| formula | symmetry | case | functional | remark | result |
|---|---|---|---|---|---|
| orthorhombic copper cadmium germanium sulfide | - | temperature: 300 | PBEsol | - | lattice thermal conductivity along c at 300 K by the Boltzmann equation in PBEsol 5.35 W/(m K) |
| ZrMn6Ge6 | P6/mmm | - | r²SCAN | - | shear modulus 103 GPa; Young's modulus 249 GPa |
| CdSiAsP | Cc, No. 9 | - | r²SCAN | - | shear modulus 38 GPa; Young's modulus 98 GPa |
| (0001)-oriented Ni2Ga surface | P6_3/mmc, No. 194 | spin polarisation off | r²SCAN | - | surface energy 1.82 J/m² |
| Ba3Si2B6O16 | P-1, No. 2 | - | r²SCAN+rVV10 | - | magnetic moment 0.00 μB per atom |
| La3NTe3 | Pnma, No. 62 | - | HSE06 | - | calculated least direct gap 1.35 eV; calculated band gap with spin-orbit coupling 1.18 eV; density 6.11 g/cm³; energy above competing phases 33 meV/atom |
| CuIn3P2Te2 | P-4m2, No. 115 | - | Boltzmann equation in r²SCAN | - | share of the lattice thermal conductivity that is tunnelling between modes at 300 K by the Boltzmann equation in r2SCAN 0.42 %; ratio of the best direction's lattice thermal conductivity to the worst's at 300 K by the Boltzmann equation in r2SCAN 1.68; lattice thermal conductivity in its worst direction at 300 K by the Boltzmann equation in r2SCAN 7.57 W/(m K); mean width of the phonons, as a share of their frequency, at 300 K by the Boltzmann equation in r2SCAN 0.74 %; mean lattice thermal conductivity at 300 K by the Boltzmann equation in r2SCAN 10.99 W/(m K) |
| (100)-oriented Cu2ZnGeTe2S2 surface | C2, No. 5 | - | r²SCAN+rVV10 | may be polar | surface energy 0.87 J/m² |
| K2HgSnSe4 | I-42m, No. 121 | - | Boltzmann equation in r²SCAN+rVV10 | - | share of the lattice thermal conductivity that is tunnelling between modes at 300 K by the Boltzmann equation in r2SCAN 13.98 %; ratio of the best direction's lattice thermal conductivity to the worst's at 300 K by the Boltzmann equation in r2SCAN 2.24; lattice thermal conductivity in its worst direction at 300 K by the Boltzmann equation in r2SCAN 0.57 W/(m K); mean width of the phonons, as a share of their frequency, at 300 K by the Boltzmann equation in r2SCAN 5.36 %; mean lattice thermal conductivity at 300 K by the Boltzmann equation in r2SCAN 0.81 W/(m K) |
| Ho3Cd8 | R-3m, No. 166 | - | r²SCAN | - | phonon-limited resistivity at 300 K along the best direction in r2SCAN 27.69 μΩ cm |
| Nd2MgGe2 | P4/mbm, No. 127 | - | r²SCAN | 4f moments left out | magnetic moment 0.00 μB per atom |
| NdMo6Te8 | R-3 | compare: mixture | RPBE against the same mixture | - | energy in RPBE above the mixture of its competing phases 65 meV per atom |